r²SCAN on HSE06 geometries gives the vacancy-B pair (V_Ga–B_Ga) in gallium(III) nitride (GaN) (charge 0, spin 3/2, about C1 symmetry, nucleus: Ga with 4 N at 1.93 to 1.99 Å, 1.99 Å from the atom with the most spin) (remark: the isotropic part lacks core polarization; in a test radical the isotropic part was over 25% off the all-electron value) an isotropic ⁶⁹Ga hyperfine coupling a of -33.3 MHz and an axial ⁶⁹Ga hyperfine coupling b (A∥ = a + 2b) of -0.67 MHz.